First-principles data

Compound; Symmetry; Case; Theory; Remark; Result; experiment
YScInN3; P3m1; neutral Sc-on-In antisite, 24-atom cell; PBEsol; -; "mean outward NN displacement Δr around the defect -0.047 Å; largest host-atom relaxation distance 0.058 Å"; -
In2TeS; Pmn21; (100) surface, 8.4 Å film; PBEsol; -; CBM depth below vacuum 4.66 eV; -
orthorhombic Ge2Si4Ta2Ti; C222; -; SevenNet-l3i5 (machine-learned potential); -; volume 15.2 Å3/atom; -
Fe2CoNi; P4/mmm; (110) surface, 3.6 Å film; EAM (force field); -; γ_surf 1.79 J m-2; -
BiSbSe3; -; magnesium substituting for bismuth in a sheet, 1 in every 4 substituted; PBEsol; -; energy of substitution -1.05 eV; -
β-zinc pyrophosphate; -; -; MACE-MPA-0+D3(BJ) (machine-learned potential); -; formation enthalpy -2.17 eV/atom; Zn2P2O7 (C2/c): formation enthalpy -600 kcal/mol (single crystal, 298.15 K)
zinc-blende tin carbide(110) slab; -; 3.6 Å layer with hydrogen surface passivation; PBE; -; theoretical minimum direct band gap 3.550 eV; -
trigonal Ni2Pt; P-3m1; silver substituting for nickel, biaxial ε∥ = -3% in (0001) ({111} in cubic indices), 25% Ag; PBEsol; -; "density of states N(E) averaged over approximately EF ± 0.4 eV 1.183 states/eV per atom; spin polarization near the Fermi level -53.40 %; total spin moment ms of the cell 2.23 μ_B; maximum local spin moment 0.717 μ_B"; -
monoclinic germanium phosphide (GeP); C2/m; atomically thin sheet, layer count 1; PBEsol+D3(BJ); doubtful: it includes the strain energy of another functional's geometry; formation enthalpy 0.15 eV/atom; -
quartz (silica); P3_221; (0001) face, 11.0 Å slab; PBE; -; CBM depth below vacuum 4.72 eV; SiO2 (phase not stated): electron affinity 0.9 eV
trigonal S3SeSn2; P3m1; bromine substituting for sulfur (site 2 of 3), (0001)-oriented, in-plane biaxial strain of +1%, 1 of 12 sites doped; PBE+D3(BJ); -; "lattice parameter along the a axis 3.746 Å; unit cell dimension c 11.80 Å; mean distance between the dopant and its 3 nearest neighbours 2.880 Å; per-atom volume change ΔV/V0 1.295 %"; -
monoclinic Ga2InSb3(010) slab; Cm; 20.2 Å slab; SevenNet-0 (machine-learned potential); -; γ_surf 0.33 J m-2; -
monoclinic Al3Ga2P4Sb; Cm; -; PBE; -; "mean bond length at the Ga site for 4-fold coordination 2.438 Å; mean bond length at the Al site for 4-fold coordination 2.454 Å"; -
antifluorite Li2Se; Fm-3m; -; PBEsol; -; "average ε∞ 4.429; long-wavelength index of refraction (isotropic average) 2.105; birefringence Δn (ne − no) 0.000"; -
trigonal Cd2Mg3Te6Zn; P31m; -; r2SCAN; -; formation enthalpy -0.81 eV/atom; -
ZrSi4GeN8; I-4; neutral N vacancy (next to 2 Si), 28-atom cell; r2SCAN; -; largest host-atom relaxation distance 0.321 Å; -
rhombohedral GeSi(0001) slab; R-3m; 12.8 Å layer with hydrogen surface passivation; WC; -; CBM depth below vacuum 3.52 eV; -
monoclinic CaLi2RbSe4; Cm; neutral vacancy on the rubidium sublattice, supercell size: 32 atoms, reference: pure elements; PBE; doubtful: it includes the strain energy of another functional's geometry; ΔEf 2.68 eV; -
tetragonal AsB2N; P-4m2; -; HSE06; -; "theoretical maximum bandgap in the neighbourhood of the Fermi energy 0.687 eV; theoretical energy gap between occupied and unoccupied states 0.687 eV"; -
trigonal Ge2Sc2Te5; P-3m1; antimony substituting for tellurium (next to 6 Ge), 1 in every 20 substituted; r2SCAN+rVV10; -; energy of substitution 0.64 eV; -
monoclinic potassium hexabromostannate (K2SnBr6); P2_1/c; selenium substituting for bromine (site 3 of 3), 4.17% Se substitution; PBEsol; -; "lattice parameter along the a axis 7.360 Å; length of lattice vector b 7.455 Å; unit cell dimension c 12.89 Å; mean dopant–nearest-neighbour distance 2.558 Å; per-atom volume change ΔV/V0 -0.009 %"; -
orthorhombic AlAs3Ga2; Imm2; zinc substituting for gallium, 1 in every 10 substituted; MACE-MPA-0 (machine-learned potential); -; energy of substitution 0.36 eV; -
trigonal Ga3InS4; P3m1; neutral vacancy on the gallium sublattice (site 1 of 3), supercell size: 32 atoms, reference: pure elements; MACE-MPA-0+D3(BJ) (machine-learned potential); -; ΔEf 3.03 eV; -
WGeSi; Cm; neutral Ge vacancy (next to 2 Ge, 3 Si and 5 W), 36-atom cell; r2SCAN; -; "mean outward NN displacement Δr around the defect -0.054 Å; largest host-atom relaxation distance 0.196 Å"; -